First-principles data

Au2Y2Te (Amm2) by HSE06 hybrid DFT -> volume 26.7 Å3/atom
ordered CdS0.6Te0.4 (Imm2) by HSE06 hybrid DFT -> computed Eg 1.10 eV [experimental value: CdS0.6Te0.4 (alloy): optical gap 1.54 eV (film, direct allowed transition, Tauc plot)]
BaPtInSn2 (Imm2), +1.6% biaxial strain in the (001) plane by r2SCAN meta-GGA (remark: without LO-TO splitting) -> highest Γ-point phonon frequency 166 cm-1
Ti3NbC2N2 (I4/mmm) by DFT (PBEsol) -> bulk modulus B0 298 GPa